Simulation summary

aluminium oxyhydroxide (AlO(OH)) (#31) by DFT-r2SCAN => depth of the polar well 14.9 meV per atom, barrier to reversing the polarisation 14.9 meV per atom